DFT results

Within r²SCAN+U, barium holmium uranium oxide (Ba2HoUO6) in I4/m, no. 87 is found to have a nearest neighbours (U–O) of 2.16 Å, a nearest neighbours (Ho–O) of 2.24 Å and a nearest neighbours (Ba–O) of 2.79 Å.

UIrAl in P-62m was studied in r²SCAN, where its nearest neighbours (Ir–Al) equals 2.61 Å and its nearest neighbours (U–Ir) equals 2.91 Å.

Within r²SCAN, potassium lithium lead oxide (K2Li2PbO4) in C2/m, no. 12 is found to have a nearest neighbours (Li–O) of 1.93 Å, a nearest neighbours (Pb–O) of 2.18 Å and a nearest neighbours (K–O) of 2.83 Å.

Within r²SCAN, Sr5Mg19Ge12 in P-62m is found to have a nearest neighbours (Mg–Ge) of 2.55 Å and a nearest neighbours (Sr–Ge) of 3.37 Å.

Within r²SCAN, barium rhenium oxide (Ba2ReO5) in Pnma, no. 62 is found to have a nearest neighbours (Re–O) of 1.81 Å and a nearest neighbours (Ba–O) of 2.64 Å.

Ta2NbAl intermetallic in P4/mmm, no. 123 was studied in r²SCAN, where its nearest neighbours (Ta–Al) equals 2.84 Å and its nearest neighbours (Ta–Nb) equals 2.84 Å.

Within r²SCAN, orthorhombic TiNiSi in Pnma is found to have a nearest neighbours (Ni–Si) of 2.29 Å and a nearest neighbours (Ti–Si) of 2.57 Å.

Within r²SCAN, Ba3Pt2In9 in Immm is found to have a nearest neighbours (Pt–In) of 2.75 Å, a nearest neighbours (In–In) of 2.99 Å and a nearest neighbours (Ba–In) of 3.49 Å.

Within r²SCAN+U, Ba4AgCuO6 in Cmcm is found to have a nearest neighbours (Cu–O) of 1.84 Å, a nearest neighbours (Ag–O) of 2.10 Å and a nearest neighbours (Ba–O) of 2.59 Å.

Within r²SCAN, Ra3CdGe2O8 in P-3m1, no. 164 is found to have a nearest neighbours (Ge–O) of 1.72 Å, a nearest neighbours (Cd–O) of 2.30 Å and a nearest neighbours (Ra–O) of 2.55 Å.

Within r²SCAN, Li2MnGeSe4 in Pc, no. 7 is found to have a nearest neighbours (Ge–Se) of 2.36 Å, a nearest neighbours (Li–Se) of 2.52 Å and a nearest neighbours (Mn–Se) of 2.52 Å.

Within r²SCAN+rVV10, Cu2VSe4 in P-42m is found to have a nearest neighbours (V–Se) of 2.30 Å and a nearest neighbours (Cu–Se) of 2.38 Å.

Within r²SCAN, Fe8Al intermetallic in I4/mmm, no. 139 is found to have a nearest neighbours (Fe–Fe) of 2.42 Å and a nearest neighbours (Fe–Al) of 2.53 Å.

PtAuAl4 intermetallic in P4/mmm, no. 123 was studied in r²SCAN, where its nearest neighbours (Pt–Al) equals 2.55 Å and its nearest neighbours (Au–Al) equals 2.61 Å.

Cu3RuCl2F6 in C2/m, no. 12 was studied in r²SCAN, where its nearest neighbours (Ru–F) equals 1.96 Å, its nearest neighbours (Cu–F) equals 2.05 Å and its nearest neighbours (Cu–Cl) equals 2.21 Å.

Within r²SCAN+rVV10, C13H9ClN4OS in P-1, no. 2 is found to have a nearest neighbours (C–H) of 1.08 Å, a nearest neighbours (C–N) of 1.30 Å, a nearest neighbours (C–O) of 1.36 Å, a nearest neighbours (C–C) of 1.38 Å, a nearest neighbours (C–S) of 1.72 Å and a nearest neighbours (C–Cl) of 1.75 Å.